First-principles data

RuPtCoNi2Al3 [R3m], 1 + 1 superlattice | HSE06 | net moment 0.52 μB per atom